Sr6MgW4O18 (P1) by r2SCAN+U => elastic constant (C11) 165 GPa, elastic constant (C12) 63.6 GPa, elastic constant (C13) 73.0 GPa, elastic constant (C22) 146 GPa, elastic constant (C23) 64.2 GPa, elastic constant (C33) 111 GPa
Mn2Pd9Bi (P4/mmm) by DFT (r2SCAN) => elastic constant (C11) 201 GPa, elastic constant (C12) 134 GPa, elastic constant (C13) 134 GPa, elastic constant (C33) 190 GPa, elastic constant (C44) 66.5 GPa, elastic constant (C66) 68.2 GPa
Ca2Ir2ZnGe3 (Cm) by DFT (r2SCAN) => elastic constant (C46) 1.6 GPa
Ti4NbIr3 (Pmmm) by DFT (r2SCAN) => elastic constant (C44) 123 GPa, elastic constant (C55) 85.4 GPa, elastic constant (C66) 88.1 GPa
HfMn2Ni9 (P4/mmm) by DFT (r2SCAN) => elastic constant (C11) 270 GPa, elastic constant (C12) 145 GPa, elastic constant (C13) 147 GPa, elastic constant (C33) 260 GPa, elastic constant (C44) 126 GPa, elastic constant (C66) 128 GPa
YNb2O6 (C2/m) by DFT (r2SCAN) => elastic constant (C44) 60.7 GPa, elastic constant (C55) 85.3 GPa, elastic constant (C66) 35.8 GPa, elastic constant (C15) 19.9 GPa, elastic constant (C25) -6.5 GPa, elastic constant (C35) -15.9 GPa
La2PtAuAl6 (P4mm) by DFT (r2SCAN) => elastic constant (C11) 156 GPa, elastic constant (C12) 49.6 GPa, elastic constant (C13) 71.3 GPa, elastic constant (C33) 157 GPa, elastic constant (C44) 56.8 GPa, elastic constant (C66) 52.2 GPa
MnGeO (Pmn21) by DFT (r2SCAN) => elastic constant (C44) 59.4 GPa, elastic constant (C55) 53.5 GPa, elastic constant (C66) 36.0 GPa
Ti4SiN2 (Cmcm) by DFT (r2SCAN) => elastic constant (C11) 320 GPa, elastic constant (C12) 146 GPa, elastic constant (C13) 142 GPa, elastic constant (C22) 310 GPa, elastic constant (C23) 146 GPa, elastic constant (C33) 355 GPa
Ti7P4 (C2/m) by DFT (r2SCAN) => elastic constant (C46) 8.4 GPa
C20H17N3O3 (P1) by r2SCAN+rVV10 => elastic constant (C24) 1.4 GPa, elastic constant (C25) -1.2 GPa, elastic constant (C26) 2.5 GPa, elastic constant (C34) 1.5 GPa, elastic constant (C35) -0.6 GPa, elastic constant (C36) 3.1 GPa
Rb2MnCrS4 (Fddd) by r2SCAN+rVV10 => elastic constant (C11) 64.1 GPa, elastic constant (C12) 12.7 GPa, elastic constant (C13) 10.0 GPa, elastic constant (C22) 28.5 GPa, elastic constant (C23) 13.0 GPa, elastic constant (C33) 31.8 GPa
Sr3Cu3(PO4)4 (P2_1/c) by DFT (r2SCAN) => elastic constant (C44) 51.1 GPa, elastic constant (C55) 39.0 GPa, elastic constant (C66) 31.8 GPa, elastic constant (C15) 1.2 GPa, elastic constant (C25) 3.8 GPa, elastic constant (C35) -1.4 GPa
NaGdW2O8 (I-4) by DFT (r2SCAN) => elastic constant (C16) 19.6 GPa
Sr2PtGa3 (P-6m2) by DFT (r2SCAN) => elastic constant (C11) 113 GPa, elastic constant (C12) 53.0 GPa, elastic constant (C13) 34.5 GPa, elastic constant (C33) 61.7 GPa, elastic constant (C44) 25.9 GPa
RbVO2(SO4) (P212121) by DFT (r2SCAN) => elastic constant (C44) 12.9 GPa, elastic constant (C55) 16.3 GPa, elastic constant (C66) 17.4 GPa
Rb3Cd2Cl2F5 (I4/mmm) by DFT (r2SCAN) => elastic constant (C11) 80.5 GPa, elastic constant (C12) 30.8 GPa, elastic constant (C13) 15.1 GPa, elastic constant (C33) 55.1 GPa, elastic constant (C44) 9.4 GPa, elastic constant (C66) 25.7 GPa
K2TeS3 (P21/c) by r2SCAN+rVV10 => elastic constant (C44) 15.4 GPa, elastic constant (C55) 7.0 GPa, elastic constant (C66) 5.6 GPa, elastic constant (C15) -1.6 GPa, elastic constant (C25) -1.9 GPa, elastic constant (C35) -2.3 GPa
C4H8N4 (P2_1/c) by r2SCAN+rVV10 => elastic constant (C46) 0.3 GPa
Rh4IrPt5 (P-1) by DFT (r2SCAN) => elastic constant (C44) 135 GPa, elastic constant (C55) 121 GPa, elastic constant (C66) 117 GPa, elastic constant (C14) 3.6 GPa, elastic constant (C15) 11.4 GPa, elastic constant (C16) -18.7 GPa
Ni15O28 (P1) by r2SCAN+U => elastic constant (C44) 62.9 GPa, elastic constant (C55) 81.1 GPa, elastic constant (C66) 83.0 GPa, elastic constant (C14) -7.6 GPa, elastic constant (C15) 17.4 GPa, elastic constant (C16) -86.0 GPa
LiNbO3-type ZnGeO3 (R3c) by DFT (r2SCAN) => elastic constant (C11) 425 GPa, elastic constant (C12) 179 GPa, elastic constant (C13) 126 GPa, elastic constant (C33) 340 GPa, elastic constant (C44) 102 GPa, elastic constant (C14) 6.9 GPa
LiTi2O4 (C2/m) by r2SCAN+U => elastic constant (C46) 9.1 GPa
ordered SrMg0.2Zn0.8 (P4/mmm) by DFT (r2SCAN) => elastic constant (C11) 44.9 GPa, elastic constant (C12) 16.6 GPa, elastic constant (C13) 18.0 GPa, elastic constant (C33) 39.7 GPa, elastic constant (C44) 21.5 GPa, elastic constant (C66) 20.6 GPa
C20H28N6O6 (P-1) by r2SCAN+rVV10 => elastic constant (C24) 2.9 GPa, elastic constant (C25) -0.5 GPa, elastic constant (C26) -2.9 GPa, elastic constant (C34) -1.2 GPa, elastic constant (C35) 8.9 GPa, elastic constant (C36) -2.0 GPa
Sr3Pd7In2 (R-3m) by DFT (r2SCAN) => elastic constant (C11) 133 GPa, elastic constant (C12) 59.6 GPa, elastic constant (C13) 60.0 GPa, elastic constant (C33) 163 GPa, elastic constant (C44) 30.2 GPa, elastic constant (C14) 7.5 GPa
Hf6Ga2As (P-62m) by DFT (r2SCAN) => elastic constant (C11) 233 GPa, elastic constant (C12) 69.7 GPa, elastic constant (C13) 103 GPa, elastic constant (C33) 191 GPa, elastic constant (C44) 95.4 GPa
ZrNi4Rh (F-43m) by DFT (r2SCAN) => elastic constant (C11) 342 GPa, elastic constant (C12) 143 GPa, elastic constant (C44) 107 GPa
C18H22N4O6 (P-1) by r2SCAN+rVV10 => elastic constant (C44) 14.6 GPa, elastic constant (C55) 9.2 GPa, elastic constant (C66) 3.6 GPa, elastic constant (C14) 3.1 GPa, elastic constant (C15) -1.5 GPa, elastic constant (C16) -0.5 GPa
Sc4Pt3Au (R-3m) by DFT (r2SCAN) => elastic constant (C11) 204 GPa, elastic constant (C12) 111 GPa, elastic constant (C13) 110 GPa, elastic constant (C33) 199 GPa, elastic constant (C44) 43.5 GPa, elastic constant (C14) -3.4 GPa
CuCrTiSe4 (Imma) by DFT (r2SCAN) => elastic constant (C11) 126 GPa, elastic constant (C12) 51.6 GPa, elastic constant (C13) 57.6 GPa, elastic constant (C22) 129 GPa, elastic constant (C23) 65.5 GPa, elastic constant (C33) 115 GPa
YbRhGe (Pnma) by DFT (r2SCAN) => elastic constant (C44) 56.5 GPa, elastic constant (C55) 47.3 GPa, elastic constant (C66) 58.9 GPa